Ta3Nb3Au in P-1 by r2SCAN => ΔH_f -0.04 eV per atom
intermetallic Y2Co2Zn15 in R-3m, no. 166 by r2SCAN => ΔH_f -0.22 eV per atom
intermetallic BaAg2ZnGa in Imm2, no. 44 by r2SCAN => ΔH_f -0.24 eV per atom
thallium beryllium vanadium fluoride (TlBe2VF8) in R-3, no. 148 by r²SCAN+U => ΔH_f -3.16 eV per atom
sodium beryllium sulfide (Na2BeS2) in Ibam, no. 72 by r2SCAN => ΔH_f -1.29 eV per atom
intermetallic Sc4Pt7Ga6 in Im-3m, no. 229 by r2SCAN => ΔH_f -1.09 eV per atom
Y6As2P3S in C2/m by r2SCAN => ΔH_f -1.96 eV per atom
intermetallic Cs2AgAu in Amm2, no. 38 by r2SCAN => ΔH_f -0.17 eV per atom